DFT results

Calculations on Ni9Ge (Amm2, no. 38) with DFT-r2SCAN yield a largest atomic moment of 0.78 μB, a magnetisation of 0.55 T, a size of the spin polarisation at Fermi level of 73 % and a lead of parallel spins over the best other order of 46 meV per magnetic atom.
Calculations on MgNiPd2 (P4/mmm) with DFT-r2SCAN yield a largest atomic moment of 0.85 μB, a magnetisation of 0.00 T, a size of the spin polarisation at Fermi level of 0.00 % and a lead of parallel spins over the best other order of -27 meV per magnetic atom.